Simulation summary

A C atom (in a molecule with no bond to the surface; bonded to 2 C; one of 2 alike) of intact adsorbed 3-hexyne on α-cristobalite SiO2(101) surface with 2.4 OSi(CH3)3 and 2.4 OH groups per nm² (coverage 0.61 per nm²) was studied in HSE06 ΔSCF on r2SCAN+rVV10 geometries (remark: its lab check passed, but had no case like this; one of several forms of this termination; at best metastable, as a reacted form is lower), where its C 1s binding energy (referenced to the vacuum level of the adsorbate-free surface, calibrated to one measured line) equals 289.53 eV.

A C atom (in C5H2F6O2; bonded to O and 2 C, and to Si of the surface) of reacted hexafluoroacetylacetone (enol) (inserted into a surface Si-Si bond) on dimerized Si(100) (2×1) fully covered by NH2/H pairs, one per dimer, with the NH2 groups in line along one side of the row (coverage 0.85 per nm²) was studied in r2SCAN ΔSCF on r2SCAN+rVV10 geometries (remark: its lab check passed, but had no case like this; other products may be lower), where its C 1s binding energy (referenced to the vacuum level of the adsorbate-free surface, calibrated to one measured line) equals 291.05 eV.

Within PBEsol ΔSCF on r2SCAN+rVV10 geometries, a C atom (in C2H5Ga; bonded to 3 H and C) of reacted GaEt3 (split into C2H5Ga (on N) and 2 × C2H5 (on Si)) on clean β-Si3N4(0001) surface (coverage 0.67 per nm²) (remark: its lab check passed, but had no case like this; the surface is metastable, as it has a lower form; other products may be lower) is found to have a C 1s binding energy (referenced to the vacuum level of the adsorbate-free surface, calibrated to one measured line) of 291.19 eV.

A C atom (bonded to 2 H and 2 C; C-C 1.51 to 1.52 Å) of intact adsorbed BuSH on bare W(110) (coverage 0.88 per nm²) was studied in PBEsol ΔSCF on r2SCAN+rVV10 geometries (remark: its lab check passed, but had no case like this; at best metastable, as a reacted form is lower), where its E_B(C 1s) (E_F = 0, calibrated to one experimental line) equals 284.90 eV.

Within r2SCAN ΔSCF on r2SCAN+rVV10 geometries, a C atom (in C12H33HfN4; bonded to 2 H, N and C; C-N 1.48 Å, C-C 1.51 Å) of reacted Hf(NEtMe)4 (turned into C12H33HfN4 (with H from the slab, on O)) on amorphous HfO2 with 6.7 OH per nm² (coverage 0.42 per nm²) (remark: its lab check passed, but had no case like this; one small patch, and a learned potential made the glass; other products may be lower) is found to have a C 1s binding energy (referenced to the vacuum level of the adsorbate-free surface, calibrated to one measured line) of 290.41 eV.

Within PBEsol ΔSCF on r2SCAN+rVV10 geometries, a C atom (in C12H10Co2O6; bonded to H, C and 2 Co) of reacted dicobalt hexacarbonyl tert-butylacetylene (rearranged) on hydroxylated m-ZrO2(-111) at a bridging OH coverage of 4.5 nm⁻² (coverage 0.75 per nm²) (remark: its lab check passed, but had no case like this; other products may be lower) is found to have a C 1s binding energy (referenced to the vacuum level of the adsorbate-free surface, calibrated to one measured line) of 289.77 eV.

Within r2SCAN ΔSCF on r2SCAN+rVV10 geometries, a C atom (in C5O5W; bonded to O and W; one of 3 alike) of the adsorbed product of the step W(CO)6 → W(CO)5* + CO* on bare Cu(111) surface (coverage 1.14 per nm²) (remark: its lab check passed, but had no case like this; the product may have lower forms) is found to have an E_B(C 1s) (E_F = 0, calibrated to one experimental line) of 286.01 eV.

A C atom (bonded to 3 H and N; one of 4 alike) of intact adsorbed SiMe2(NMe2)2 on hydroxylated (001) surface of anatase TiO2 with 4.7 terminal OH groups per nm² (coverage 0.78 per nm²) was studied in PBEsol ΔSCF on r2SCAN+rVV10 geometries (remark: its lab check passed, but had no case like this; the real surface's full reconstruction is left out; at best metastable, as a reacted form is lower), where its C 1s binding energy (referenced to the vacuum level of the adsorbate-free surface, calibrated to one measured line) equals 290.43 eV.

A C atom (in C5H5; bonded to H and 2 C; C-C 1.41 to 1.45 Å; one of 2 alike) of the adsorbed product of the step MgCp2 → Mg(C5H5)* + C5H5* on bare Ge(100), with buckled dimers (p(2×2)) (coverage 0.78 per nm²) was studied in r2SCAN ΔSCF on r2SCAN+rVV10 geometries (remark: its lab check passed, but had no case like this; the product may have lower forms), where its C 1s binding energy (referenced to the vacuum level of the adsorbate-free surface, calibrated to one measured line) equals 289.36 eV.

Within PBEsol ΔSCF on r2SCAN+rVV10 geometries, a C atom (bonded to N and 3 C) of intact adsorbed Ta(NtBu)(NEt2)3 on amorphous Al2O3 with 7.2 OH per nm² (coverage 0.45 per nm²) (remark: its lab check passed, but had no case like this; one small patch, and a learned potential made the glass; the surface is metastable, as it has a lower form; at best metastable, as a reacted form is lower) is found to have a C 1s binding energy (referenced to the vacuum level of the adsorbate-free surface, calibrated to one measured line) of 290.39 eV.

A C atom (in C8H19N2OW; bonded to N and 3 C; one of 2 alike) of the adsorbed product of the step O-W(NtBu)2(NMe2)* + H2O → O-W(NtBu)2(OH)* + HNMe2 (earlier: W(NtBu)2(NMe2)2 binds at O-H and loses NMe2 as HNMe2) on a-InGaZnO4 (6.9 OH/nm²) (coverage 0.86 per nm²) was studied in HSE06 ΔSCF on r2SCAN+rVV10 geometries (remark: its lab check passed, but had no case like this; one small patch, and a learned potential made the glass; the surface is metastable, as it has a lower form; the product may have lower forms), where its C 1s binding energy (referenced to the vacuum level of the adsorbate-free surface, calibrated to one measured line) equals 290.86 eV.

A C atom (in C2H4; bonded to H and C, and to 3 Ta of the surface) of reacted GaEt3 (split into C2H5Ga (on Ta), C2H5 (on Ta), C2H4 (on Ta) and H (on Ta)) on bare Ta(110) (coverage 0.81 per nm²) was studied in r2SCAN ΔSCF on r2SCAN+rVV10 geometries (remark: its lab check passed, but had no case like this; other products may be lower), where its E_B(C 1s) (E_F = 0, calibrated to one experimental line) equals 283.47 eV.

A C atom (bonded to 2 H, C and S) of intact adsorbed EtSH on hydroxylated w-ZnO(0001) with a bridging OH coverage of 5.6 nm⁻² (coverage 0.92 per nm²) was studied in r2SCAN ΔSCF on r2SCAN+rVV10 geometries (remark: its lab check passed, but had no case like this; the slab has an unscreened polarization field; the slab's own field lowers the top's lines by roughly 0.2 eV against the substrate's; at best metastable, as a reacted form is lower; a bond of the surface opens), where its C 1s binding energy (referenced to the vacuum level of the adsorbate-free surface, calibrated to one measured line) equals 289.42 eV.

Within r2SCAN ΔSCF on r2SCAN+rVV10 geometries, a C atom (bonded to H and 2 C, and to Ru of the surface; one of 3 alike) of intact adsorbed ZrCp(NMe2)3 on bare Ru(0001) (coverage 0.99 per nm²) (remark: its lab check passed, but had no case like this; partly dissociated, with a bond stretched by over 18%) is found to have an E_B(C 1s) (E_F = 0, calibrated to one experimental line) of 284.19 eV.

Within r2SCAN ΔSCF on r2SCAN+rVV10 geometries, a C atom (bonded to 3 H and Si; one of 3 alike) of intact adsorbed SiMe3(OH) on bare Mo(110) (coverage 0.89 per nm²) (remark: its lab check passed, but had no case like this) is found to have an E_B(C 1s) (E_F = 0, calibrated to one experimental line) of 284.38 eV.

A C atom (in C2H5; bonded to 3 H and C) of reacted GaEt3 (split into C4H10Ga (on Al) and C2H5 (on Al)) on bare Al(111) (coverage 0.91 per nm²) was studied in r2SCAN ΔSCF on r2SCAN+rVV10 geometries (remark: its lab check passed, but had no case like this; other products may be lower), where its E_B(C 1s) (E_F = 0, calibrated to one experimental line) equals 284.42 eV.

Within PBEsol ΔSCF on r2SCAN+rVV10 geometries, a C atom (bonded to H and 2 C, and to Si of the surface) of intact adsorbed Ru(EtCp)2 on bare (010) surface of NiSi (space group Pnma, b < a and b < c) (coverage 0.44 per nm²) (remark: its lab check passed, but had no case like this; the thin slab distorts; the surface is metastable, as it has a lower form; partly dissociated, with a bond stretched by over 18%) is found to have an E_B(C 1s) (E_F = 0, calibrated to one experimental line) of 284.27 eV.

Within HSE06 ΔSCF on r2SCAN+rVV10 geometries, a C atom (bonded to H, N and C; one of 2 alike) of intact adsorbed pyridine on pristine hexagonal La2O3(0001) (coverage 0.83 per nm²) (remark: its lab check passed, but had no case like this; a little less sure, as it converged slowly) is found to have a C 1s binding energy (referenced to the vacuum level of the adsorbate-free surface, calibrated to one measured line) of 291.18 eV.

Within HSE06 ΔSCF on r2SCAN+rVV10 geometries, a C atom (in C3H10AlN2O; bonded to 3 H and C; one of 2 alike) of the adsorbed product of the step N-AlMe(OiPr)* + N2H4 → N-Al(OiPr)(NHNH2)* + CH4 (earlier: AlMe2(OiPr) monomer binds at N-H and loses Me as CH4) on AlN (10-10) face with all top aluminum sites singly occupied by NH2 and all top nitrogen sites singly occupied by hydrogen (coverage 1.08 per nm²) (remark: its lab check passed, but had no case like this; the product may have lower forms) is found to have a C 1s binding energy (referenced to the vacuum level of the adsorbate-free surface, calibrated to one measured line) of 289.36 eV.